Calculated properties

| crystal | space group | experiment | theory | remark | magnetic moment [μB/atom] |
|---|---|---|---|---|---|
| BOs<sub>2</sub>Sc<sub>3</sub> | Fd-3m, no. 227 | - | r2SCAN | - | 0.09 |
| Tl4PbO3 | R3m | - | r2SCAN | - | 0.00 |
| Ag<sub>2</sub>BaSe<sub>2</sub> | P-3m1, no. 164 | - | PBE | - | 0.00 |
| AlO<sub>2</sub>Tl | Fd-3m, no. 227 | - | HSE06 | - | 0.00 |
| HfMo<sub>2</sub>O<sub>8</sub> | P-3m1, no. 164 | - | r2SCAN | - | 0.00 |
| ordered Ba<sub>0.5</sub>Sr<sub>0.5</sub>SiO<sub>3</sub> | C2/c, no. 15 | - | r2SCAN | - | 0.00 |
| Bi<sub>2</sub>K<sub>2</sub>Pd | Cmmm, no. 65 | - | r²SCAN+rVV10 | - | 0.00 |
| Hg<sub>3</sub>La<sub>11</sub>N<sub>5</sub> | Amm2, no. 38 | - | r2SCAN | - | 0.00 |
| Mg<sub>7</sub>Tb | Im-3m, no. 229 | - | PBE | 4f moments left out | 0.00 |
| Ni3Fe2TiO8 | P4332 | Ni1.5FeTi0.5O4 (alloy, spinel, Fd-3m): saturation moment per atom 0.207 μB (from measurements above 20 K) | r²SCAN+U | the magnetic order is undecided | 0.29 |
| CoF<sub>6</sub>Zr | P-1, no. 2 | - | r²SCAN+U | - | 0.38 |
| AsKZn | P6<sub>3</sub>/mmc, no. 194 | - | PBE | - | 0.00 |
| ThAs | Fm-3m | - | r²SCAN+rVV10 | - | 0.00 |
| GaMg<sub>3</sub>N<sub>3</sub> | R3m, no. 160 | - | HSE06 | - | 0.00 |
| BeF<sub>7</sub>MgSc | R3, no. 146 | - | HSE06 | - | 0.00 |
| B<sub>4</sub>CrMo | R3m, no. 160 | - | r2SCAN | - | 0.00 |
| Cl<sub>3</sub>CsCu<sub>2</sub> | Cmcm, no. 63 | - | PBE | - | 0.00 |
| NiPdO2 | P63/mmc | - | r2SCAN | the magnetic order is undecided | 0.00 |
| ordered UIrSn<sub>0.5</sub>Ge<sub>1.5</sub> | Immm, no. 71 | - | PBE | - | 0.00 |
| CoMnO<sub>2</sub> | P-4m2, no. 115 | - | r²SCAN+U | - | 0.00 |
| C<sub>2</sub>FeMnO<sub>6</sub> | P2/c, no. 13 | - | r2SCAN | - | 0.00 |
| As8S9Cl2 | Cm | - | r²SCAN+D4 | - | 0.00 |
| N<sub>6</sub>Nb<sub>2</sub>Pr<sub>3</sub> | I4/mmm, no. 139 | - | r2SCAN | 4f moments left out | 0.00 |
| Zn2GaAlTe4 | Ama2 | - | r2SCAN | - | 0.00 |
| B<sub>2</sub>CrGeMo<sub>4</sub> | I4/mcm, no. 140 | - | r2SCAN | - | 0.00 |
| BaHg<sub>2</sub>Tl<sub>2</sub> | P4<sub>2</sub>/mnm, no. 136 | - | r2SCAN | - | 0.00 |
| AlC<sub>2</sub>KO<sub>6</sub> | R-3c, no. 167 | - | r2SCAN | - | 0.00 |
| AgCNaO<sub>3</sub> | C2/m, no. 12 | - | r2SCAN | - | 0.00 |
| K2Cu2TiSe4 | P42/mcm | - | r2SCAN | - | 0.00 |
| OsSiZr | Pnma, no. 62 | - | PBE | - | 0.00 |
| BGeLiO<sub>3</sub> | P-1, no. 2 | - | HSE06 | - | 0.00 |
| K2LiCoH6 | Fm-3m | - | r2SCAN | - | 0.00 |